## Ta3Nb8 in C2/m, neutral Ta-on-Nb antisite (next to 3 Nb and 5 Ta), 33-atom cell, Ta-rich
r²SCAN results
formation enthalpy: 0.01 eV

## Cu3VS2Te2 in Cmm2, neutral vanadium-on-Te antisite, pure-element reservoirs, 32-atom supercell
SevenNet-0 (machine-learned potential) results
formation enthalpy: 3.69 eV

## Au9AgIn2 in P4/mmm, neutral point defect Ag_Au (site 3 of 4), pure-element reservoirs, 24-atom supercell
HSE06 results
remark: doubtful: it includes the strain energy of another functional's geometry
formation enthalpy: -0.02 eV

## Ti10PtSb5 in I422, neutral Ti-on-Sb antisite (next to 10 Ti), 32-atom cell, from the pure elements
PET-MAD-S 1.6 (machine-learned potential) results
formation enthalpy: 2.31 eV

## Hf5Ti2C7 in P-1, neutral point defect Ti_Hf (site 1 of 3), pure-element reservoirs, 42-atom supercell
HSE06 results
remark: doubtful: it includes the strain energy of another functional's geometry
formation enthalpy: 0.35 eV

## Sc3As2Te in I4/mmm, neutral As vacancy, 30-atom cell, from the pure elements
r²SCAN results
formation enthalpy: 3.84 eV

## Cd6SnO8 in Fm-3m, neutral point defect H_i, pure-element reservoirs, 30-atom supercell
r²SCAN results
remark: doubtful
formation enthalpy: 0.26 eV

## Ti12AgIn3 in P4/mmm, neutral point defect V_In (site 1 of 2), pure-element reservoirs, 32-atom supercell
PET-OMAD-S (machine-learned potential) results
formation enthalpy: 3.10 eV

## HfSn3S6Se2 in C2/m, neutral point defect F_i, pure-element reservoirs, 24-atom supercell
r²SCAN results
formation enthalpy: -2.04 eV

## Sc4RhZnGa2 in R-3m, neutral point defect V_Ga, pure-element reservoirs, 32-atom supercell
PBEsol results
formation enthalpy: 1.96 eV

## Bi2Sb2Se3Te3, neutral Sb-on-Te antisite (6-fold site) in a sheet, 20-atom cell, from the pure elements
LDA results
remark: doubtful: it includes the strain energy of another functional's geometry
formation enthalpy: 1.19 eV

## Cu3Si2 in R-3m, neutral point defect V_Si, in the silicon-rich limit, using a cell of 35 atoms
r²SCAN+D4 results
formation enthalpy: 0.09 eV

## Y5CS5 in P-1, neutral point defect C_i, pure-element reservoirs, 33-atom supercell
HSE06 results
remark: doubtful: it includes the strain energy of another functional's geometry
formation enthalpy: -0.33 eV

## HfAuAl in F-43m, neutral point defect Hf_i, pure-element reservoirs, 48-atom supercell
r²SCAN+D3(BJ)-ATM results
remark: doubtful
formation enthalpy: 2.15 eV

## HPN2 in P212121, neutral point defect V_N (2-fold site), pure-element reservoirs, 32-atom supercell
LDA results
remark: doubtful: it includes the strain energy of another functional's geometry
formation enthalpy: 3.71 eV

## PdSnSe4 in C2/m, neutral point defect V_Sn, pure-element reservoirs, 36-atom supercell
rVV10 results
formation enthalpy: 2.78 eV

## Ba2Mg2Sb2O in P63/mmc, neutral point defect V_O, pure-element reservoirs, 42-atom supercell
HSE06 results
remark: doubtful: it includes the strain energy of another functional's geometry
formation enthalpy: 5.44 eV

## Na3InP2O8 in C2/m, neutral Na vacancy (6-fold site), 42-atom cell, from the pure elements
SevenNet-0 (machine-learned potential) results
formation enthalpy: 3.95 eV

## HfNi6Si4 in P-6m2, neutral point defect V_Si (9-fold site), pure-element reservoirs, 33-atom supercell
SevenNet-l3i5 (machine-learned potential) results
formation enthalpy: 2.13 eV

## Rh4Sn3Sb in Pm, neutral point defect V_Sb, pure-element reservoirs, 32-atom supercell
vdW-DF-C09 results
remark: doubtful: it includes the strain energy of another functional's geometry
formation enthalpy: 4.00 eV

## ScAgTe2 in R3m, neutral point defect V_Te (4-fold site), pure-element reservoirs, 28-atom supercell
PBEsol results
formation enthalpy: 2.29 eV

## Sn2HfF8, neutral point defect V_F (site 3 of 3) in a sheet, pure-element reservoirs, 33-atom supercell
r²SCAN+D3(BJ) results
formation enthalpy: 5.19 eV

## FeCoAl2 in P4/mmm, neutral point defect V_Fe, biaxially strained by +2.25% in the (001) plane, supercell of 32 atoms, pure-element chemical potentials
PET-OMat-S (machine-learned potential) results
formation enthalpy: 1.08 eV

## Na2UF6 in P-3, neutral F vacancy (12-fold site), 36-atom cell, from the pure elements
SevenNet-l3i5 (machine-learned potential) results
formation enthalpy: 4.55 eV

## ordered Si0.5Ge0.5O2 in Cmmm, neutral point defect V_O (next to 2 Ge and 1 Si), pure-element reservoirs, 24-atom supercell
WC results
remark: doubtful: it includes the strain energy of another functional's geometry
formation enthalpy: 4.62 eV

## Cd3Zn4O7 in R3m, neutral point defect V_Cd (site 2 of 3), pure-element reservoirs, 42-atom supercell
r²SCAN results
formation enthalpy: 5.39 eV

## Ba2Pt3 in C2/c, neutral Pt vacancy (site 2 of 2), 30-atom cell, Ba-rich
PBEsol results
formation enthalpy: 0.54 eV

## Co2GaGe2 in P-3m1, neutral point defect Ga_i, pure-element reservoirs, 30-atom supercell
LDA results
remark: doubtful: it includes the strain energy of another functional's geometry
formation enthalpy: 2.06 eV

## Hf3ZrN2 in C2/m, neutral H interstitial, 36-atom cell, from the pure elements
HSE06 results
remark: doubtful: it includes the strain energy of another functional's geometry
formation enthalpy: -1.18 eV

## Ba3Cu3Si2 in R-3m, neutral Cu-on-Si antisite, 32-atom cell, from the pure elements
r²SCAN results
formation enthalpy: 1.84 eV

## MgScNi in P4/mmm, neutral point defect V_Ni, pure-element reservoirs, 24-atom supercell
HSE06 results
remark: doubtful: it includes the strain energy of another functional's geometry
formation enthalpy: 1.24 eV

## Bi5SbSe2Te7 in P1, neutral Bi interstitial, 30-atom cell, from the pure elements
rVV10 results
formation enthalpy: 2.09 eV